First-principles data

Compound; Space group; Case; Theory; ΔE vs. the undeformed cell [meV atom⁻¹]; Shear stress [GPa]
ordered AlP0.75As0.25; R3m; +4.5% shear strain between [1-100] and [0001]; MACE-MPA-0 (machine-learned potential); 5.092; 1.709